DFT results

Task: estimate the r2SCAN molecular dynamics result for a recoiling Sb atom in GaSb (space group F-43m) (bonded to 4 Ga, 144-atom cell at 0 K, kicked about 3° off [-1-1-1], 3° from pointing at a bonded neighbour, on a line that passes 0.1 Å from the Ga atom 2.6 Å ahead, one trajectory after a recoil of 8.29 eV).
Answer: distance of the primary knock-on atom (PKA) from its initial position at 78.62 fs 0.94 Å, distance of the primary knock-on atom (PKA) from its initial position at 116.84 fs 0.74 Å, distance of the primary knock-on atom (PKA) from its initial position at 172.91 fs 0.66 Å, distance of the primary knock-on atom (PKA) from its initial position at 255.41 fs 0.39 Å, distance of the primary knock-on atom (PKA) from its initial position at 382.91 fs 0.14 Å and distance of the primary knock-on atom (PKA) from its initial position at 577.91 fs 0.20 Å

Q: What does r2SCAN on r2SCAN+rVV10 geometries give for a substrate-free HfO2 film 6 cation layers thick, cut parallel to the (101) plane of the tetragonal P42/nmc crystal ((hkl) referred to 3.6 × 3.6 × 5.2 Å, 2 H2O taken up on each face, 2 La-for-Hf substitution and 1 O vacancy per 45 Å² cell, dopants in the middle layers) (remark: not checked against measurements; the doped film is only metastable)?
A: The energy of solution of lanthanum from hexagonal La2O3, forming monoclinic HfO2 is -0.106 eV per La.

Task: estimate the r2SCAN meta-GGA result for an ordered alloy with P on 1 of 16 Ge sites in Ge (space group Fd-3m) (neutral Ge15P cell of symmetry F-43m, in shear on (111) along [11-2], other stresses relaxed).
Answer: ΔV/V_0 at shear strain γ = 21% -1.8 %, ΔV/V_0 at shear strain γ = 24.5% -2.2 %, ΔV/V_0 at shear strain γ = 28% -2.7 %, ΔV/V_0 at shear strain γ = 31.5% -3.4 %, ΔV/V_0 at shear strain γ = 35% -4.2 % and ΔV/V_0 at shear strain γ = 38.5% -4.9 %

Task: estimate the DD-r2SCAN result for a complex of substitutional Ge and substitutional Be in cubic C (carbon) (space group Fd-3m, cubic) (global-minimum configuration found for each charge state).
Answer: algebraically smallest eigenvalue of P_ij, the elastic dipole tensor, in the 0 charge state (positive if the crystal expands) 7.5 eV, second-largest principal component of the elastic dipole tensor for charge state 0 (positive if the defect expands the lattice) 44.7 eV and P_1 in the 0 charge state (elastic dipole principal values ordered P_1 ≥ P_2 ≥ P_3, positive for dilatation of the crystal) 44.7 eV